Computed values

a mean-field microkinetic model on rev-vdW-DF2 (worse than guessing on published processes) run on thermal ALD of CuAl on Al/Cu-terminated η2-CuAl(001) (axes b < c < a) from [CuI]3, then AlH3(N(CH3)3), doses: 10 Pa for 2 s then 100 Pa for 10 s, with 5 s purges (remark: this model missed its lab check; growth may be false or begin too cold, as the functionals may put it too far downhill; growth from the precursor alone may be false; by-products leave only because the model's crowding weakens their binding; unlimited, CVD-like growth from an endless supply of gas, off the film's composition; the amount may depend on the film's assumed reach; the co-reactant alone keeps depositing its own metal; growth may be false, as a reactant would probably just condense) finished: net GPC (Al, 100 °C) = 660 atoms/nm², net GPC (Cu, 100 °C) = 72 atoms/nm²
r²SCAN ΔSCF on r²SCAN+rVV10 geometries run on α-cristobalite SiO2(101) slab with single (Q3) silanols at a coverage of 4.9 nm⁻², N atom (in C4H11N2Sb; bonded to 2 C and Sb; accepting an H bond from O) of the adsorbed product of the step O-Sb(NMe2)2* + H → O-Sb(NMe2)(NMeCH2)* + H2 (earlier: Sb(NMe2)3 binds at O-H and loses NMe2 as HNMe2), surface coverage 0.61 nm⁻² (remark: not checked against measurements; the product may have lower forms; less sure, as electrons probably drifted into a level that the hole pulls down) finished: core-level N 1s binding-energy shift (relative to N bonded to 2 C and Sb in gaseous Sb(NMe2)3) = 0.78 eV, final-state (screening) part of the N 1s shift (relative to N bonded to 2 C and Sb in gaseous Sb(NMe2)3) = -0.62 eV
PBEsol + Landauer transport run on Sn at the Σ17 (530)[001] symmetric tilt grain boundary in bcc Mo, substituting for Mo, 3.46 solute atoms per nm² (remark: the same calculation in r2SCAN missed its lab check on pure metals' clean boundaries; may not be converged) finished: change in specific resistance relative to the clean grain boundary = 0.117 fΩ m², resistance–area product (RA) = 0.928 fΩ m², mean reflection coefficient for electrons = 53.5 %, Landauer conductance divided by cross-sectional area = 0.5760 ×10¹⁵ S/m²
rev-vdW-DF2 run on CCF(ads) on Ir(100) (remark: this method missed its lab check) finished: energy of formation from CH4(g), HF(g) and H2(g) = 2.60 eV
DFT-r2SCAN run on amorphous 4:1:1 indium-gallium-zinc oxide, O atom (bonded to 3 In; 3.86 Å from the defect) at an O vacancy with one H 4.0 Å away (charge -1; as H on metal; the missing O was bonded to 4 In; the metals nearest to the vacant site are In at 1.7 Å, In at 1.9 Å, In at 2.0 Å, Zn at 3.7 Å and Ga at 3.8 Å) (remark: not checked against measurements; a learned potential made the glass; metals trap two of the electrons, and in HSE06 such forms are almost never as stable as charge +1; without the cell's charged background, about 0.2 eV higher per unit of positive charge; with the core hole its sign may differ) finished: initial-state O 1s core-level shift (CLS) from the mean O binding energy in the defect-free film = -0.19 eV, initial-state O 1s core-level shift (CLS) from the same atom's binding energy in the pristine structure = 0.05 eV
DFT-HSE06 run on beta-Si3N4 (P63/m, #176), Rh incorporated on the Si sublattice, charge 0, spin 1/2, about Cs symmetry, nucleus: Rh with 4 N at 1.84 to 2.00 Å, part of the defect and with the most spin finished: Voronoi spin population of the atom = 0.570 electrons, s-projected spin magnetization within the atom's PAW sphere = 0.001 electrons, integrated p spin density inside the atomic PAW sphere = 0.045 electrons, integrated d spin density inside the atomic PAW sphere = 0.495 electrons, f-projected spin magnetization within the atom's PAW sphere = 0.001 electrons
DFT-PBEsol run on (110) face of zinc-blende ZnS covered with one H2S per outermost zinc atom, with one in three molecules dissociated into SH and H, band of the torsion of SH bonded to Zn (mixed with the torsion of SH2 bonded to Zn; one mode per cell) at the reacting site before the step S-H* + HfCl4 → S-HfCl3* + HCl, supercell cross-section 1.2 nm² (remark: less sure, as it couples to atoms that were held) finished: harmonic normal-mode frequency = 461 cm-1
PBEsol on r²SCAN+rVV10 geometries run on unsupported 6-cation-layer ZrO2 (111) slab cleaved from the monoclinic P21/c phase, no surface passivation, La incorporated on Zr sites of the second cation layer from the top, 2 per 49 Å² cell along with 1 oxygen vacancy (remark: the same calculation in r2SCAN+rVV10 missed its lab check) finished: relative energy of La at this site vs. the film center (negative if more stable here) = -0.662 eV per La
PBEsol ΔSCF on r²SCAN+rVV10 geometries run on bare GaN(10-10), surface Ga atom (bonded to 3 N, and to O of the adsorbate; level with the adsorbate-free surface's top heavy atom) beside intact adsorbed AlMe2(OiPr), coverage 1.01 per nm² (remark: its lab check passed, but had no case like this; its calibration, in a metal, may not carry over; at best metastable, as a reacted form is lower) finished: Ga 2p3/2 BE (vs. E_vac of the adsorbate-free surface, one-point calibration to experiment) = 1121.64 eV
r²SCAN on HSE06 geometries run on baddeleyite-type HfO2, Ti-S pair (Ti(Hf)–S(O)), charge +1, spin 1/2, on the O site with 3 Hf at a mean 2.08 Å, about C1 symmetry, nucleus: Hf with 6 O at 2.03 to 2.21 Å and 1 S at 2.87 Å, 2.87 Å from the atom with the most spin (remark: this charge is never the stable one; the isotropic part lacks core polarization) finished: A_iso(¹⁷⁷Hf) = 9.54 MHz, axial part (A∥ − A_iso)/2 of the ¹⁷⁷Hf hyperfine tensor = 3.95 MHz
HSE06 on r²SCAN+rVV10 geometries run on Hf0.5Zr0.5O2:Sr,Ta (6.25 and 12.5 cat%, respectively) in the monoclinic P21/c phase, σ = 0, single SQS configuration, Hf13Zr13Ta4Sr2O64 (remark: not checked against measurements) finished: energy relative to the polar orthorhombic Pca2_1 phase = -72.2 meV per formula unit
DD-r²SCAN run on rutile SnO2 (P42/mnm), Mn migration by the interstitial mechanism, path: the lowest for long-range travel along one line, charge +2 (remark: the supercell may bias an open shell's anisotropy; not checked against measurements) finished: lowest eigenvalue of the saddle-point elastic dipole tensor relative to the orientation-averaged ground state (positive for lattice expansion) = 0.8 eV, intermediate principal value of the saddle-point elastic dipole tensor relative to the orientation-averaged ground state (positive = expansive) = 0.8 eV, maximum eigenvalue of the elastic dipole difference P_saddle − ⟨Pgs⟩, with ⟨ ⟩ the average over orientations (positive = expansive) = 1.0 eV